Simulation summary

rev-vdW-DF2 predicts that acetylacetone (enol) adsorbed on bare Nb(110) (coverage 0.81 per nm², intact) (remark: the same calculation in r2SCAN+rVV10 missed its lab check; at best metastable, as a reacted form is lower in r2SCAN+rVV10) has an adsorption energy (negative if bound) of -2.96 eV.
r²SCAN gives O diffusion along the coincidence interface of Cu(111) with β-Si$_{3}$N$_{4}$(0001) (9:1 coincidence cell, rotation angle 0°, Si$_{3}$N$_{4}$ strained by -0.3% and -0.3%) (remark: this method missed its lab check; an idealized interface) a segregation energy from its most stable site in bulk Cu (negative if bound) of -2.95 eV.
r²SCAN on r²SCAN+rVV10 geometries gives a freestanding (001)-oriented tetragonal Hf$_{0.5}$Zr$_{0.5}$O$_{2}$ (P42/nmc) thin film with a thickness of 6 cation layers (indices in the a, b, c = 3.6, 3.6, 5.2 Å setting, Hf/Zr alternating plane by plane, adsorbate-free) (remark: not checked against measurements; it may have no barrier to the lower form; only metastable) a surface energy (mean of both faces) of 1.43 J/m2, an energy relative to the bulk monoclinic (P21/c) phase of 494.1 meV per cation and a magnitude of the difference between its faces' vacuum levels of 0.00 eV.
optB86b-vdW on r²SCAN geometries gives interstitial Ni ($\mathrm{Ni_{i}}$) in IrSi (Pnma) (remark: not checked against measurements) a solution energy (against bulk Ni) of 0.66 eV.
r²SCAN gives an In atom (with a share of the trapped electrons; neighbours O at 2.20, 2.20, 2.21 and 2.60 Å; nearest metal In at 3.06 Å; 1.67 Å from the defect) at an O vacancy (charge 0; the missing O was bonded to 2 In and 2 Zn; nearest metals In at 1.7 Å, Zn at 1.7 Å, In at 2.4 Å, Zn at 2.7 Å and Zn at 3.1 Å) in a-InGaZnO (In:Ga:Zn = 5:1:6) (remark: a learned potential made the glass) a gain of s electrons in the atom's sphere (relative to the same atom without the defect) of 0.16.
HSE06 ΔSCF on r²SCAN+rVV10 geometries predicts that a C atom (bonded to 3 H and C) of intact adsorbed acetic acid on uncovered (111) face of In$_{2}$O$_{3}$ in its bixbyite form (adsorbed at a surface density of 0.56 × 10¹⁴ per cm²) (remark: at best metastable, as a reacted form is lower) has a core-level C 1s binding energy (from the vacuum level of the adsorbate-free surface, calibrated to one measured line) of 289.11 eV.
HSE predicts that an O dangling bond (backed by one Si) with added CH3 near the interface of SiO2 on the polar faces of 4H-SiC (depth 3.3 Å in a-SiO$_{2}$ from interface 1, on Si-face 4H-SiC (0001)) (remark: one site in one model; this method missed its lab check) has an isotropic C-13 hyperfine coupling of the atom with the most spin (charge state +1) of 93.2 MHz.
LC-ωPBE-D3(BJ)/SMD//B3LYP-D4 gives the aqueous oxidation of the Si-Si bond of SiH(SiH3)(OH)-SiH3 (a cluster model of silicon) by H2O2 with NH3 (3 further explicit waters, etchant at 1 mol/L, its parts already together, multistep oxidation) (remark: this method missed its lab check) a Gibbs energy of the reactant complex relative to the separated reactants (25 °C) of 18.8 kJ/mol, a Gibbs energy of the first transition state relative to the separated reactants (Si-O forms and H transfer, 25 °C) of 40.5 kJ/mol, a Gibbs energy of the intermediate relative to the separated reactants (adduct, 25 °C) of 28.2 kJ/mol, a Gibbs energy of the second transition state relative to the separated reactants (Si-O forms, Si-Si breaks, O-O breaks and H transfer, 25 °C) of 68.5 kJ/mol and a Gibbs energy of the product complex relative to the separated reactants (25 °C) of -496.9 kJ/mol.
HSE06 on r²SCAN geometries gives an In atom (bonded to 6 O; to 5 O without the defect; 3.96 Å from the defect) at an O vacancy holding one H (charge +1; as H on metal; the missing O was bonded to 2 In and 2 Zn; nearest metals Zn at 2.2 Å, Zn at 2.3 Å, In at 2.3 Å, In at 2.6 Å and In at 3.0 Å) in a-InZnO (In:Zn = 2:1) (remark: such values missed their lab check, which had only other elements; a learned potential made the glass) a quadrupole coupling C_Q of ¹¹⁵In of 223 MHz.
PBEsol ΔSCF on r²SCAN geometries gives the Zn-Si pair ($\mathrm{Zn_{Al}}$–$\mathrm{Si_{Al}}$) in wurtzite AlN (charge 0, atom: N with 1 Si at 1.73 Å, 2 Al at 1.89 to 1.90 Å and 1 Zn at 2.08 Å, 1.7 Å from the defect) (remark: such values missed their lab check) a core-level N 1s binding-energy shift (relative to the perfect crystal) of 0.25 eV.
HSE predicts that the S-Ge pair ($\mathrm{S_{O}}$–$\mathrm{Ge_{Si}}$) in alpha-quartz SiO$_{2}$ (P3$_{2}$21) (charge +1, spin 1/2, about C1 symmetry, nucleus: Ge with 3 O at 1.70 to 1.72 Å and 1 S at 2.25 Å, part of the defect, 2.25 Å from the atom with the most spin) (remark: the isotropic part lacks core polarization) has an isotropic ⁷³Ge hyperfine coupling a of 10.4 MHz and an axial ⁷³Ge hyperfine coupling b (A∥ = a + 2b) of 0.52 MHz.
harmonic transition-state theory on RPBE//rev-vdW-DF2 gives the reaction Ru(EtCp)2* → Ru(EtCp)* + (EtCp)* on Ru(10-15) precovered with 5.9 NH per nm² (periodic surface cell of 1.69 square nanometres) (remark: the barrier may be too high, as the path starts above the reactants' lowest state; the layer rearranges into a higher form than its reference, and a lower one may exist; the search may have missed a lower arrangement of the layer; may be too fast, as any rise to the separated fragments isn't counted) a log10 of the reaction probability per collision from the gas (300 °C, if the layer doesn't block it) of -23.9.
HSE06 at r²SCAN's lattice gives Sn on Si's site next to interstitial Li in diamond cubic Si (Fd-3m) (charge +1, C2v symmetry, atom: the defect's Li, with 9 Si and 1 Sn as neighbours) a single-atom (Einstein) wavenumber (stiffest axis, with all other atoms held, 64-site cell, one k-point) of 403 cm-1.
rev-vdW-DF2 predicts that solid C18H45B3N6 (SMILES CC(C)N(B1NB(N(C(C)C)C(C)C)NB(N(C(C)C)C(C)C)N1)C(C)C) (molecular crystal, space group Cc, 2 formula units per primitive cell) (remark: this method missed its lab check on differences between like compounds; probably too high, as the crystal has no thermal expansion or disorder) has a sublimation entropy at 298 K and 1 bar of 253 J/(mol K).
r²SCAN gives gallium-doped Zn$_{2}$SnO$_{4}$ (P$_{4122}$) (Ga on 3.12% of Zn sites, 7.7 × 10²⁰ Ga atoms per cm³) (ordered neutral dopants, site CN = 6 (O neighbors), undoped-host lattice (r2SCAN), site sym. 2, w/o SOC) (remark: not checked against measurements; another form is close in energy, and other methods may prefer it) a Fermi level above the conduction band edge (undoped host with as many electrons in rigid bands) of 0.966 eV and a density of states at the Fermi level (undoped host with as many electrons in rigid bands) of 1.5e+21 per eV per cm³.
HSE predicts that the S-N pair ($\mathrm{S_{C}}$–$\mathrm{N_{C}}$) in 4H-SiC (4H polytype, charge 0, spin 1/2, on the hexagonal site of C and the quasi-cubic site of C, about Cs symmetry, nucleus: Si with 3 C at 1.84 Å and 1 S at 2.33 Å, with the most spin) (remark: probably depends on the cell's size; the isotropic part lacks core polarization) has an isotropic ²⁹Si hyperfine coupling a of -61.9 MHz and an axial ²⁹Si hyperfine coupling b (A∥ = a + 2b) of -27.4 MHz.
HSE06 ΔSCF predicts that an added Cl atom (bonded to 1 Si at 2.14 Å and 1 Hf at 2.73 Å with an angle of 113°; 1.0 Å into the amorphous HfO2 from the interface) at a Si dangling bond (backed by three Si) with added Cl (charge 0; at the interface) in a stack of HfO2 on Si(001) (remark: atoms' shifts narrowly missed their lab check; one small model of the interface) has a core-level Cl 2p3/2 binding energy (from the valence band maximum of Si, calibrated to one measured line) of 199.09 eV.
HSE gives Mn replacing Ti ($\mathrm{Mn_{Ti}}$) in anatase TiO$_{2}$ (charge +1, spin 2, about Cs symmetry, nucleus: O with 1 Mn at 1.84 Å and 2 Ti at 1.95 to 1.99 Å, 1.84 Å from the atom with the most spin) (remark: a lower, rearranged state exists; a state with opposed spins is lower; the ground state is unsure) an isotropic ¹⁷O hyperfine coupling a of 1.94 MHz, an axial ¹⁷O hyperfine coupling b (A∥ = a + 2b) of 2.95 MHz, a quadrupole coupling eQVzz/h of ¹⁷O of -4.35 MHz, a field-gradient asymmetry η of 0.32, a net spin on the atom (in its Voronoi cell) of 0.016 electrons and a net s spin on the atom (in its PAW sphere) of -0.001 electrons.
RPBE ΔSCF on r²SCAN+rVV10 geometries predicts that a surface Ta atom (bonded to 5 N, and to Cl of the adsorbate; 0.7 Å below the adsorbate-free surface's top heavy atom; one of 2 alike) beside intact adsorbed MoOCl4 on distorted cubic TaN(100) without adsorbates (adsorbed at a surface density of 0.65 × 10¹⁴ per cm²) (remark: its lab check passed, but had no case like this; the thin slab distorts; the surface is metastable, as it has a lower form; partly dissociated, with a bond stretched by over 18%; the slab is probably too thin, so it may be 0.4 eV off; its calibration, in a metal, may not carry over; at best metastable, as a reacted form is lower) has a core-level Ta 4f7/2 binding energy (from the Fermi level, calibrated to one measured line) of 23.94 eV.
PBEsol on HSE06 geometries gives the Y-Ge pair ($\mathrm{Y_{Zr}}$–$\mathrm{Ge_{Zr}}$) in m-ZrO$_{2}$ (charge 0, spin 1/2, about C1 symmetry, nucleus: Y with 7 O at 2.16 to 2.59 Å, part of the defect, 4.55 Å from the atom with the most spin) (remark: a lower, rearranged state exists) a net spin on the atom (in its Voronoi cell) of 0.007 electrons.
r²SCAN+rVV10 gives a surface Hf atom (bonded to 4 O and 3 Cl, and to O of the adsorbate; 1.9 Å below the adsorbate-free surface's top heavy atom) beside intact adsorbed MeOH on chlorinated m-HfO$_{2}$(-111) with 2.3 terminal Cl per nm² plus 6.9 bridging Cl per nm² (adsorbed at a surface density of 0.76 × 10¹⁴ per cm²) a shortest bond length Hf-O of 2.02 Å, a longest bond length Hf-O of 2.30 Å, a shortest bond length Hf-Cl of 2.57 Å, a longest bond length Hf-Cl of 2.68 Å and a bond length Hf-O (to the adsorbate) of 2.46 Å.
harmonic transition-state theory on rev-vdW-DF2 predicts that the reaction SiH2Cl2* → SiHCl2* + H* on Ni/Si-terminated NiSi(111) precovered with 1.9 Me-amd per nm² (1.54 nm² cell, Me-amd: N,N'-dimethylacetamidinate) (remark: this method missed its lab check on clean surfaces' barriers; the layer rearranges into a higher form than its reference, and a lower one may exist; the barrier may be too high, as the path starts above the reactants' lowest state; the search may have missed a lower arrangement of the layer; the saddle is mainly another motion than the bond's breaking) has a log10 of the backward rate constant in s⁻¹ (300 °C, per site at unit coverages) of -1.1.
HSE gives the Mg-Mg pair ($\mathrm{Mg_{Al}}$–$\mathrm{Mg_{Al}}$) in sapphire (Al$_{2}$O$_{3}$) (charge 0, spin 1, about Ci symmetry, nucleus: Al with 6 O at 1.83 to 2.01 Å, 1.84 Å from the atom with the most spin, mean of 2 alike) (remark: the isotropic part lacks core polarization) a principal ²⁷Al hyperfine value (smallest in size) of -11.0 MHz, a principal ²⁷Al hyperfine value (middle in size) of -12.6 MHz and a principal ²⁷Al hyperfine value (largest in size) of -12.9 MHz.
LAK on r²SCAN geometries gives R3m InGaZnO$_{4}$ with Nb substituted for 6.25% of the In atoms (7.7×10²⁰ cm⁻³) (Ga and Zn each in their own layers, supercell of neutral dopants, lattice constants from undoped r2SCAN, 3m dopant site, SOC not included) (remark: not checked against measurements; another form is close in energy, and other methods may prefer it) a Fermi level above the conduction band edge of 0.973 eV.